optB88-vdW predicts that CaGeN (P4/nmm) has a density of states within about 0.4 eV of the Fermi energy of 0.173 states/eV per atom.
HSE06 gives a neutral vacant Ge site (Va_Ge) in Cu2GeSTe2 (Cm) (supercell size: 30 atoms) a density of states within about 0.4 eV of the Fermi energy of 0.325 states/eV per atom.
r2SCAN-L gives Mg2Pd5Y (I4/mmm) a density of states within about 0.4 eV of the Fermi energy of 0.332 states/eV per atom.
PBEsol+D3(BJ) predicts that I at the Cl position (I_Cl) in BaBi4Cl2O6 (I4/mmm) (1/4 substitution) has a density of states within about 0.4 eV of the Fermi energy of 0.173 states/eV per atom.
LDA gives Ge2Hf3PZr3 (P-62m) a density of states within about 0.4 eV of the Fermi energy of 0.414 states/eV per atom.
PBEsol gives a neutral Al interstitial in Sc4Pd2Al (R-3m) (28-atom cell) a density of states within about 0.4 eV of the Fermi energy of 0.847 states/eV per atom.
SG4 gives a neutral vacant Ni site (Va_Ni) in AlNiSc2 (Pmm2) (supercell size: 32 atoms) a density of states within about 0.4 eV of the Fermi energy of 0.696 states/eV per atom.
r²SCAN gives Ta2W3 (P4/mmm) a density of states within about 0.4 eV of the Fermi energy of 0.581 states/eV per atom.
r2SCAN+rVV10 gives Zr at the Sc position (Zr_Sc) in CuMgNiSc (F-43m) (1/8 substitution) a density of states within about 0.4 eV of the Fermi energy of 0.627 states/eV per atom.
PBEsol gives Cr at the Co position (Cr_Co) in C15 Co2Ti (Fd-3m) (25% Cr doping) a density of states within about 0.4 eV of the Fermi energy of 1.201 states/eV per atom.
vdW-DF-C09 predicts that CaGe5Pt2SiSr (Amm2) has a density of states within about 0.4 eV of the Fermi energy of 0.322 states/eV per atom.
HISS gives CaGePt2Si (P4/nmm) a density of states within about 0.4 eV of the Fermi energy of 0.340 states/eV per atom.
SOGGA gives Ag at the Cu position (Ag_Cu) in Cu2Ga2MgSc (P-3m1) (1/12 substitution) a density of states within about 0.4 eV of the Fermi energy of 0.417 states/eV per atom.
PBEsol predicts that Pb at the Zr position (Pb_Zr) in N3Sc2Zr (P-3m1) (1/4 substitution) has a density of states within about 0.4 eV of the Fermi energy of 0.211 states/eV per atom.
r²SCAN predicts that Pb substituting for Ta in TaSi2 (P3212) (1 in 9) has a density of states within about 0.4 eV of the Fermi energy of 0.297 states/eV per atom.
r2SCAN+SOC predicts that Ge4La3Pd4 (C2/m) has a density of states within about 0.4 eV of the Fermi energy of 0.614 states/eV per atom.
HSE12 predicts that PtPd3Se8 (C2/m) has a density of states within about 0.4 eV of the Fermi energy of 0.223 states/eV per atom.
HSE06+D3(BJ) predicts that NbS6Te2W3 (Cm) has a density of states within about 0.4 eV of the Fermi energy of 0.208 states/eV per atom.
LDA gives a neutral Cu interstitial defect (Cu_i) in BiGaGe3Te6 (Cm) (supercell size: 33 atoms) a density of states within about 0.4 eV of the Fermi energy of 0.337 states/eV per atom.
HSE06 predicts that W at the Hf position (W_Hf) (6-fold site) in Hf10Sb4SnV (C2) (1/20 substitution) has a density of states within about 0.4 eV of the Fermi energy of 0.547 states/eV per atom.
r²SCAN predicts that a neutral Pd-on-Pt antisite (Pd_Pt) (site 4 of 4) in Pd2Pt9Sb (P4/mmm) (supercell size: 24 atoms) has a density of states within about 0.4 eV of the Fermi energy of 1.130 states/eV per atom.
HSE06 gives Li at the Cu position (Li_Cu) (next to 3 Cu and 3 Si) in Ca2Cu4GeSi (P-3m1) (1/16 substitution) a density of states within about 0.4 eV of the Fermi energy of 0.274 states/eV per atom.
rMS-RPBEl predicts that a neutral vacant Ga site (Va_Ga) (next to 6 Hf and 8 Pd) in Ga2HfPd3 (P-3m1) (supercell size: 36 atoms) has a density of states within about 0.4 eV of the Fermi energy of 0.436 states/eV per atom.
WC predicts that CsCl-type CoSi (Pm-3m) has a density of states within about 0.4 eV of the Fermi energy of 0.694 states/eV per atom, a spin polarization near the Fermi level of -36.26 % and a maximum local spin moment of 0.483 μ_B.
rev-vdW-DF2 predicts that B at the Pt position (B_Pt) in 1T-platinum(IV) selenide (1/9 substitution) has a density of states within about 0.4 eV of the Fermi energy of 0.256 states/eV per atom.
r2SCAN+SOC gives Ag at the Rh position (Ag_Rh) (site 2 of 3) in As3MgRh4Sr2 (C222) (1/12 substitution) a density of states within about 0.4 eV of the Fermi energy of 0.551 states/eV per atom.
optPBE-vdW gives Ni2Si3W (Pmc2_1) a density of states within about 0.4 eV of the Fermi energy of 0.274 states/eV per atom.
r²SCAN predicts that Pt at the Al position (Pt_Al) in Heusler AlFe2Mn (25% Pt doping) (remark: not the ground state) has a density of states within about 0.4 eV of the Fermi energy of 0.776 states/eV per atom, a spin polarization near the Fermi level of -41.96 %, a net spin magnetization integrated over the cell of 31.51 μ_B and a maximum local spin moment of 2.892 μ_B.
TM gives a 2D slab of Al3GaN3Sb (remark: doubtful) a density of states within about 0.4 eV of the Fermi energy of 0.139 states/eV per atom.
r2SCAN+D3(BJ) predicts that Nb3RuTa (Cm) has a density of states within about 0.4 eV of the Fermi energy of 0.650 states/eV per atom.
LDA (VWN) gives CuOPd3 (Pm-3m) a density of states within about 0.4 eV of the Fermi energy of 0.564 states/eV per atom.
r²SCAN gives CoGaMo4S6Se2 (R3m) a density of states within about 0.4 eV of the Fermi energy of 0.251 states/eV per atom, a spin polarization near the Fermi level of -62.55 %, a maximum local spin moment of 1.295 μ_B and a ΔE_mix vs. F-43m Mo4CoGaS8 and F-43m Mo4CoGaSe8 of -1.829 meV/atom.